{"compound": "h-BN", "space_group": "P63/mmc", "system": "C on B's site next to a vacancy of B, at the measured lattice, charge 0, spin 1, about Cs symmetry, nucleus: N with 2 B at 1.39 to 1.41 Å, 2.73 Å from the atom with the most spin", "method": "DD-PBE0 on HSE06 geometries", "remark": "not fully relaxed", "isotropic ¹⁴N hyperfine coupling a [MHz]": 51.3, "axial ¹⁴N hyperfine coupling b (A∥ = a + 2b) [MHz]": 18.5, "quadrupole coupling eQVzz/h of ¹⁴N [MHz]": 3.53, "net spin on the atom (in its Voronoi cell) [electrons]": 0.754}
{"compound": "corundum (aluminum oxide)", "system": "Na_Al, net spin moment: 2 μB for charge 0, 1 μB for charge -1", "method": "HSE06 hybrid DFT", "remark": "the carrier changes its orbital on the way; from an extrapolated curve; such barriers missed their lab check, and real ones can be far lower", "classical capture barrier from the configuration-coordinate curves (hole capture at charge -1) [eV]": 0.00}